Calculated properties

clean RuAl(110) surface, surface Ru atom (bonded to 6 Al and 4 Ru, and to Cl of the adsorbate; 0.1 Å above the adsorbate-free surface's top heavy atom) beside intact adsorbed HCl, adsorbed at an areal density of 1.00/nm² by r2SCAN ΔSCF on r2SCAN+rVV10 geometries (remark: its lab check passed, but had no case like this; at best metastable, as a reacted form is lower) → core-level Ru 3d5/2 binding-energy shift (relative to the substrate's own line) 0.06 eV, initial-state part of the Ru 3d5/2 shift (relative to the substrate's own line) 0.18 eV, final-state (screening) part of the Ru 3d5/2 shift (relative to the substrate's own line) -0.12 eV